Computed values

formula & symmetry & case & functional & result \\
\hline
SnAl$_2$As$_2$ & R-3m & - & r2SCAN+rVV10 & D$_{calc}$ 4.57 g cm⁻³; energy above the lowest-energy combination of other phases 342 meV per atom; cohesive energy 3.56 eV atom⁻¹; N(E$_F$) 0.17 per eV per atom \\
ZnPt$_3$Ni$_8$ & P4/mmm & - & DFT (PBEsol) & bulk modulus B$_0$ 228 GPa \\
FeCuLa$_2$O$_6$ & R-3 & start: HSE06 & G0W0@HSE06 & G0W0 quasiparticle band gap with an HSE06 starting point 1.85 eV; spin-conserving E$_g$^dir (G0W0/HSE06) 2.26 eV; energy separation between spin-up and spin-down conduction band minima from one-shot GW on HSE06 1.70 eV; energy separation between spin-up and spin-down valence band maxima from one-shot GW on HSE06 0.73 eV \\
CuBi$_2$Rb$_3$S$_5$ & P2/c & - & r2SCANh & E$_{form}$ -0.87 eV atom⁻¹ \\